Computed values

With r2SCAN, we obtain for Mg2Pd2Y in #139 an average net Bader charge per Y atom of 1.77 e, an average net Bader charge per Mg atom of 1.45 e and an average net Bader charge per Pd atom of -2.34 e. Calculations on O3V2 in #1 with r2SCAN+U yield an average net Bader charge per V atom of 1.93 e and an average net Bader charge per O atom of -1.29 e. Calculations on Ni4Sc5Si6 in #71 with r2SCAN yield a Vzz(Ni) of 3.57 ×10²¹ V/m², a η of the EFG at Ni of 0.48, a size of the Ni NMR quadrupolar coupling CQ of 14.0 MHz and a position of the highest-frequency peak in the nickel NQR spectrum of 7.25 MHz. With r2SCAN, we obtain for C4Ta3Zr in #221 a nearest-neighbour Ta–C distance of 2.26 Å and a nearest-neighbour Zr–C distance of 2.26 Å. With r2SCAN, we obtain for La3AuC in P21/m an average net Bader charge per La atom of 1.22 e, an average net Bader charge per Au atom of -1.65 e and an average net Bader charge per C atom of -1.99 e. Calculations on Na2S5 in #32 with r2SCAN yield an energy separation between the two highest valence bands of 0.00 eV. With r2SCAN, we obtain for Bi4Pd8S in #25 a Vzz(S) of -4.23 ×10²¹ V/m², a η of the EFG at S of 0.25, a size of the S NMR quadrupolar coupling CQ of 7.10 MHz and a position of the highest-frequency peak in the sulfur NQR spectrum of 3.59 MHz. With r2SCAN+rVV10 shifted to the HSE06 gap, we obtain for Cl9Cs3In2 in #167 a long-wavelength refractive index of 1.75, a high-frequency dielectric constant of 3.06, a refractive index at 589 nm of 1.78, a long-wavelength Δn of 0.012, a Δn(589 nm) of 0.013 and a constringence of 40. With HSE06, we obtain for As2CaO7Sr in #2 a computed smallest direct band-gap energy Eg,dir of 5.75 eV and a computed band gap including spin-orbit coupling of 5.70 eV. With r2SCAN, we obtain for Cr9O2S22Sr6 in #148 a logarithmic volume derivative of the magnetic moment of 0.29 and a bulk modulus of elasticity of 48.0 GPa. With r2SCAN+rVV10, we obtain for Cs2I8Sn3 in #12 a band center ε_5p − E_VBM of occupied I states of -1.74 eV. Calculations on Br2CeKTe in #63 with r2SCAN+rVV10 yield a cell volume per atom of 37.1 Å^3/atom. With r2SCAN, we obtain for B2EuO6Sc in #148 a ΔHf of -3.13 eV/atom. With r2SCAN, we obtain for Sc3MgIn2 in C2/m a cell volume per atom of 22.4 Å^3/atom. With r2SCAN, we obtain for MnZn11Zr in #12 a single-crystal elastic constant C46 of -3.0 GPa. With r2SCAN, we obtain for NiPt in #63 an avg. Im ε_inter for λ from 800 to 2500 nm of 51.